First-principles data

| formula | case | theory | remark | initial-state part of the N 1s shift (relative to N bonded to 2 C and Ta in gaseous Ta(NMe2)5, a mean over 5 such atoms, after adding the adsorbate-free surface's work function) [eV] |
|---|---|---|---|---|
| Mo(110) with one threefold-site O atom per two top-layer Mo atoms (2×1 periodicity) | N atom (in C8H24N4Ta; bonded to 2 C and Ta; one of 3 alike) of reacted Ta(NMe2)5 (split into C8H24N4Ta (on Mo and O) and C2H6N (on Mo)), at a coverage of 0.89/nm² | r2SCAN ΔSCF on r2SCAN+rVV10 geometries | not checked against measurements; other products may be lower | 2.41 |